Computed values

| Crystal | Case | Functional | Remark | Result |
|---|---|---|---|---|
| (CH3)2NNH2* → CH3N(CH2)NH2* + H* on Rh(111) at an hfac precoverage of 1.3 nm⁻² | 1.57 nm² cell, hfac: hexafluoroacetylacetonate | harmonic transition-state theory on RPBE//rev-vdW-DF2 | may be too fast, as any rise to the separated fragments isn't counted | log10 of the forward rate constant in s⁻¹ (200 °C) 3.4; log10 of the forward rate constant in s⁻¹ (300 °C) 5.0; log10 of the forward rate constant in s⁻¹ (400 °C) 6.2 |
| MoO2Br2* + Si* → MoO2Br* + SiBr* on Si-terminated Mo5Si3(110) | - | harmonic transition-state theory on RPBE//rev-vdW-DF2 | - | log10 of the forward rate constant in s⁻¹ (200 °C, per site at unit coverages) 3.3; log10 of the forward rate constant in s⁻¹ (300 °C, per site at unit coverages) 5.0; log10 of the forward rate constant in s⁻¹ (400 °C, per site at unit coverages) 6.2; log10 of the backward rate constant in s⁻¹ (300 °C, per site at unit coverages) -2.0 |
| surface reaction HCOOH(ads) → CHOH(ads) + O(ads) on Cp-covered Ir(211) (1.6 Cp nm⁻²) | 1.82 nm² surface supercell | harmonic transition-state theory on rev-vdW-DF2 | this method missed its lab check on clean surfaces' barriers | log10 of the forward rate constant in s⁻¹ (200 °C) 6.1; log10 of the forward rate constant in s⁻¹ (300 °C) 7.2; log10 of the forward rate constant in s⁻¹ (400 °C) 7.9; log10 of the backward rate constant in s⁻¹ (300 °C, per site at unit coverages) 1.7 |
| decomposition of the HCl adsorbate to Cl and H adatoms on mixed Al/Ru-terminated RuAl(110) | - | harmonic transition-state theory on optB88-vdW//rev-vdW-DF2 | the same calculation in rev-vdW-DF2 missed its lab check on barriers; the saddle is mainly another motion than the bond's breaking | log10 of the forward rate constant in s⁻¹ (200 °C) 12.9; log10 of the forward rate constant in s⁻¹ (300 °C) 12.9; log10 of the forward rate constant in s⁻¹ (400 °C) 12.9; log10 of the backward rate constant in s⁻¹ (300 °C, per site at unit coverages) -0.2; log10 of the reaction probability per collision from the gas (300 °C) 0.0 |